First-principles data

crystal & space group & theory & result & experiment \\
\hline
Cd$_5$(BO$_3$)$_3$F & #8 & r2SCAN & Raman shift Δν̃ of the most intense peak 151 cm⁻¹; % of total integrated Raman intensity in the dominant peak 18; Raman efficiency dS/dΩ of the most intense line 36 ×10⁻⁹ per cm per sr; total Raman efficiency S$_{tot}$ 210 ×10⁻⁹ per cm per sr; isotropic average of the electronic dielectric tensor 3.42 & - \\
LaCu2 & P6/mmm & r2SCAN & Raman shift Δν̃ of the most intense peak 183 cm⁻¹ & - \\
CdAlAsSe & R3m & r²SCAN+rVV10 and r²SCAN & Raman shift Δν̃ of the most intense peak 50 cm⁻¹; % of total integrated Raman intensity in the dominant peak 45; Raman efficiency dS/dΩ of the most intense line 500 ×10⁻⁹ per cm per sr; total Raman efficiency S$_{tot}$ 1100 ×10⁻⁹ per cm per sr; isotropic average of the electronic dielectric tensor 7.42 & - \\
CdBeTe$_2$ & #122 & r²SCAN+rVV10 and r²SCAN & Raman shift Δν̃ of the most intense peak 74 cm⁻¹; % of total integrated Raman intensity in the dominant peak 42; Raman efficiency dS/dΩ of the most intense line 1400 ×10⁻⁹ per cm per sr; total Raman efficiency S$_{tot}$ 3400 ×10⁻⁹ per cm per sr; isotropic average of the electronic dielectric tensor 7.36 & - \\
Sr$_6$Te$_3$Se$_2$S & #12 & r²SCAN+rVV10 and r²SCAN & Raman shift Δν̃ of the most intense peak 163 cm⁻¹; % of total integrated Raman intensity in the dominant peak 56; Raman efficiency dS/dΩ of the most intense line 58 ×10⁻⁹ per cm per sr; total Raman efficiency S$_{tot}$ 100 ×10⁻⁹ per cm per sr; isotropic average of the electronic dielectric tensor 5.05 & - \\
WSe2 & P-6m2 & r²SCAN+rVV10 and r²SCAN & Raman shift Δν̃ of the most intense peak 255 cm⁻¹; % of total integrated Raman intensity in the dominant peak 73; Raman efficiency dS/dΩ of the most intense line 2500 ×10⁻⁹ per cm per sr; total Raman efficiency S$_{tot}$ 3500 ×10⁻⁹ per cm per sr; isotropic average of the electronic dielectric tensor 11.56 & - \\
GeSiS4 & I-4 & r2SCAN & Raman shift Δν̃ of the most intense peak 304 cm⁻¹; % of total integrated Raman intensity in the dominant peak 61; Raman efficiency dS/dΩ of the most intense line 1800 ×10⁻⁹ per cm per sr; total Raman efficiency S$_{tot}$ 2900 ×10⁻⁹ per cm per sr; isotropic average of the electronic dielectric tensor 5.15 & - \\
half-Heusler ZrIrSb & - & r2SCAN & Raman shift Δν̃ of the most intense peak 202 cm⁻¹; % of total integrated Raman intensity in the dominant peak 78; Raman efficiency dS/dΩ of the most intense line 4400 ×10⁻⁹ per cm per sr; total Raman efficiency S$_{tot}$ 5600 ×10⁻⁹ per cm per sr; isotropic average of the electronic dielectric tensor 14.68 & - \\
antifluorite Mg2Sn & Fm-3m & r2SCAN & Raman shift Δν̃ of the most intense peak 225 cm⁻¹; isotropic average of the electronic dielectric tensor 15.19 & electronic permittivity = 15.5 \\
C$_4$H$_4$Li$_2$O$_6$ & #20 & r²SCAN+rVV10 and r²SCAN & Raman shift Δν̃ of the most intense peak 3163 cm⁻¹; % of total integrated Raman intensity in the dominant peak 24; Raman efficiency dS/dΩ of the most intense line 72 ×10⁻⁹ per cm per sr; total Raman efficiency S$_{tot}$ 290 ×10⁻⁹ per cm per sr; isotropic average of the electronic dielectric tensor 2.37 & - \\
GaAl$_3$P$_4$ & #215 & r2SCAN & Raman shift Δν̃ of the most intense peak 323 cm⁻¹; % of total integrated Raman intensity in the dominant peak 38; Raman efficiency dS/dΩ of the most intense line 250 ×10⁻⁹ per cm per sr; total Raman efficiency S$_{tot}$ 650 ×10⁻⁹ per cm per sr; isotropic average of the electronic dielectric tensor 7.83 & - \\
Ag$_2$ZnSiO$_4$ & #82 & r2SCAN & Raman shift Δν̃ of the most intense peak 854 cm⁻¹; % of total integrated Raman intensity in the dominant peak 69; Raman efficiency dS/dΩ of the most intense line 170 ×10⁻⁹ per cm per sr; total Raman efficiency S$_{tot}$ 250 ×10⁻⁹ per cm per sr; isotropic average of the electronic dielectric tensor 4.09 & - \\